First-principles data

r2SCAN-D4//ωB97X-D3(BJ) gives the gas-phase dissociation Fe(C4H6)(CO)3 → Fe(C4H6)(CO)2 + CO (ligand: butadiene) (remark: not checked against measurements; the double hybrid and the other functionals disagree; a ground state's spin is unsure) a dissociation energy at 0 K of 2.21 eV.